First-principles data

Compound	Symmetry	Case	Theory	Result	experimental value
B2O3(130) surface	Cc	-	r²SCAN	surface formation energy 0.9 J m⁻²	B2O3 (phase not stated): mean surface energy 0.096 J/m² (solid)
CsSrI3	Pnma	(001) surface	r²SCAN	surface formation energy 0.2 J m⁻²	-
thallium tin sulfide Tl4SnS4	P2/m	-	r2SCAN+rVV10	mass density 7.04 g/cm³; energy relative to competing phases 79 meV per atom; cohesive energy Ec 3.23 eV/atom	Tl4SnS4 (P21/c): density 6.9 g/cm³
zirconium nickel arsenide Zr2NiAs2	P6_3/mmc	(10-13)-oriented surface, spin polarization neglected	r²SCAN	work function Φ 4.1 eV	-
Cu3SiTe	P1	-	r2SCAN+rVV10	magnetization M 0.0 μB per atom	-
scandium indium fluoride ScInF6	R-3	-	HSE	calculated minimum direct band gap 8.37 eV	-
Fe2ScSbS5	P21/m	-	HSE06+D3	magnetization M 0.0 μB per atom	-
rutile MoO2	P4_2/mnm	-	r2SCAN+U	mass density 6.13 g/cm³; D(EF) 0.095 per eV per atom	MoO2 (monoclinic (distorted rutile), P21/c): density 6.5 g/cm³